With r²SCAN, we obtain for LiN6NaSi4 (P3_1, trigonal) a theoretical band-gap energy of 5.1 eV.
With r²SCAN, we obtain for Hf4Os3Zn (P4/mmm, tetragonal) a theoretical band-gap energy of 0.0 eV.
Calculations on AlLaO6ScY (P2_1, monoclinic) with evGW0 yield a theoretical band-gap energy of 8.0 eV.
With r²SCAN, we obtain for HfSi (Cmcm, orthorhombic) a theoretical band-gap energy of 0.0 eV.